DFT results

HSE06 on r2SCAN+rVV10 geometries run on B3-type GaN with Sc at 58.3% cation-site occupancy, unstressed, disorder represented by a single Sc28Ga20N48 quasirandom cell (remark: this method missed its lab check) finished: calculated band gap (counting any defect levels) = 3.87 eV